First-principles data

* In3GaPAs3 (Pm, No. 6): DFT-PBE formation enthalpy -0.27 eV per atom
* disilicon carbide (Fd-3m, No. 227), (001) slab, 10.1 Å thin film: DFT-PBEsol WF 4.04 eV
* ordered Sn0.5Ge0.5Se, two-dimensional crystal: SCAN calculated energy band gap 1.20 eV
* ordered Hf0.5Zr0.5O2 (P21, No. 4), (100) slab, 15.1 Å thin film: DFT-PBEsol conduction band minimum below the vacuum level 3.60 eV